With r²SCAN, we obtain for the (100) surface of Cs$_{2}$Ba$_{2}$Ca$_{3}$H$_{8}$S$_{2}$ (#139) a surface energy of 0.48 J/m2.
Calculations on the (510) surface of Ti$_{5}$N$_{2}$ (#15) with r²SCAN yield a surface energy of 2.28 J/m2.
Calculations on the (111) surface of SrNiO$_{2}$ (#62) (without spin polarization) with r²SCAN yield a surface energy of 1.13 J/m2.
With r²SCAN, we obtain for the (201) surface of Ni2ZnGe3 (C2221) (no spin) a surface energy of 1.19 J/m2.
With r²SCAN+rVV10, we obtain for the (100) surface of cubic CaGeO$_{3}$ perovskite (remark: perhaps lowered by a distortion) a surface energy of 1.42 J/m2.
With r²SCAN, we obtain for the (130) surface of Y$_{2}$Ni$_{4}$Ga$_{3}$ (#64) (without spin polarization) a surface energy of 1.47 J/m2.
With r²SCAN, we obtain for the (201) surface of LiSrCaMg$_{2}$AlN$_{4}$ (#11) a surface energy of 1.14 J/m2.
With r²SCAN, we obtain for the (101) surface of ordered In$_{0.5}$Ga$_{1.5}$GeS (#5) a surface energy of 0.66 J/m2.
Calculations on the (011) surface of Ba$_{3}$Zn$_{2}$(BO$_{3}$)$_{3}$F (#62) with r²SCAN yield a surface energy of 0.76 J/m2.
Calculations on the (11$\bar{2}$0) surface of Fe$_{2}$Ga$_{3}$ (#164) with r²SCAN yield a surface energy of 1.35 J/m2.
Calculations on the (102) surface of NaCu5Cd2Ga4 (P4/mbm) with r²SCAN yield a surface energy of 0.83 J/m2.
With r²SCAN+rVV10, we obtain for the (110) surface of KGaTe$_{2}$ (#140) a surface energy of 0.31 J/m2.
Calculations on the (101) surface of VNi12CuZn2 (P4/mmm) with r²SCAN yield a surface energy of 2.11 J/m2.
With r²SCAN, we obtain for the (010) surface of Mo$_{2}$P (#58) a surface energy of 1.97 J/m2.
With rev-vdW-DF2, we obtain for the (0001) surface of VS$_{2}$ (#164) a surface energy of 0.22 J/m2.
Calculations on the (0001) surface of LiRu (#164) with r²SCAN yield a surface energy of 0.43 J/m2.
With r²SCAN+rVV10, we obtain for the (112) surface of Cu$_{2}$SnTe$_{3}$ (#44) a surface energy of 0.49 J/m2.
With r²SCAN, we obtain for the (011) surface of W$_{2}$P (#11) a surface energy of 2.31 J/m2.
With r²SCAN+rVV10, we obtain for the (100) surface of TlBO2 (P41) a surface energy of 0.33 J/m2.
Calculations on the (011) surface of Pt$_{3}$Ge (#74) with r²SCAN yield a surface energy of 1.56 J/m2.
Calculations on the (0001) surface of Ti$_{2}$BN (#186) with r²SCAN yield a surface energy of 2.43 J/m2.
With r²SCAN+rVV10, we obtain for the (100) surface of Sm$_{3}$Ru$_{2}$In (#63) a surface energy of 1.28 J/m2.
Calculations on the (0001) surface of NaSn6Ge24WTe32 (R3m) with r²SCAN+rVV10 yield a surface energy of 0.37 J/m2.
Calculations on the (201) surface of FeCo$_{2}$Si$_{3}$ (#19) with r²SCAN yield a surface energy of 2.09 J/m2.
Calculations on the (0001) surface of KNbTe$_{2}$ (#194) with r²SCAN+rVV10 (remark: may be polar) yield a surface energy of 0.89 J/m2.
With r²SCAN+rVV10, we obtain for the (10$\bar{1}$0) surface of Na$_{2}$LiSb (#194) a surface energy of 0.41 J/m2.
Calculations on the (301) surface of WPd8 (I4/mmm) with r²SCAN yield a surface energy of 1.72 J/m2.
With r²SCAN, we obtain for the (100) surface of Ta$_{2}$NbO$_{3}$ (#123) a surface energy of 1.75 J/m2.
Calculations on the (011) surface of LiOH·H2O (Ama2) with r²SCAN+rVV10 yield a surface energy of 0.48 J/m2.
Calculations on the (110) surface of GaAl4Cr2V5O18 (P-1) with r²SCAN yield a surface energy of 1.51 J/m2.
Calculations on the (100) surface of half-Heusler MnPdTe with r²SCAN yield a surface energy of 0.57 J/m2.
Calculations on the (010) surface of NiAl$_{6}$TiO$_{12}$ (#2) with r²SCAN yield a surface energy of 1.66 J/m2.